tetragonal AlCu₂BSe₄ in #82; SevenNet-l3i5+D3(BJ) (machine-learned potential) (remark: without LO-TO splitting); highest zone-center phonon frequency 560 cm-1
monoclinic BeMg₂Te₃ in #9; r2SCAN+D3(BJ)-ATM; hole mass (harmonic mean over directions) 0.445 m_e
cubic AlZn₂ in #225; optB88-vdW; volume 18.2 Å³/atom
CoNiAgIr in Pmm2; HSE06; net magnetic moment 1.06 μB/atom
orthorhombic RbHS in #63; r²SCAN; calculated smallest direct gap 3.602 eV
tetragonal Al₅Ir₄Ti in #123; OFR2; volume 13.9 Å³/atom
triclinic Au₄S₄I₃Br in #1; optB88-vdW (remark: doubtful: the gap is so narrow that the bands may be inverted); hole mass (harmonic mean over directions) 1.308 m_e
NiAs-type BiRh; HSE06; calculated band gap 0.00 eV; vs experiment: band gap = 0 eV (B8_1, a metal, no gap)
orthorhombic Zn₂CaSiGe in #63; LDA; calculated band gap 0.00 eV
triclinic Al₄ScSb₂P₃ in #1; evGW0@r2SCAN; calculated band gap 1.94 eV
Cd3ZnSe4 in R3m; GGA-PBEsol; volume 26.6 Å³/atom
tetragonal AgNi₃Co₂ in #123, biaxial ε_∥ = +0.75%, (001) plane; rVV10; density of states within about 0.2 eV of the Fermi level 1.121 states/eV per atom; spin polarisation near the Fermi level -73.03 %; largest spin moment on one atom 1.717 μB
SrGa2O4 in P21; HSE06; calculated smallest direct gap 4.811 eV
wurtzite ZnS, under uniaxial strain of +1.5% in the [11̄00] direction; GGA-PBEsol; energy relative to the unstrained cell 1.151 meV/atom; uniaxial stress, positive in tension 1.406 GPa
monoclinic Ga₃Ca₂Ge in #8; PET-OMAD-S (machine-learned potential); shear modulus (Hill average) 24.16 GPa; Young's modulus (Hill average) 62.79 GPa; Poisson's ratio (Hill average) 0.300; longitudinal speed of sound in a polycrystal 4.168 km/s; transverse speed of sound in a polycrystal 2.229 km/s; elastic Debye temperature 270.4 K
cubic Cu₄ScMg in #216, under uniaxial strain of +2% in the [111] direction; SevenNet-l3i5 (machine-learned potential); lowest optical phonon at the zone centre (negative if imaginary) 88.57 cm⁻¹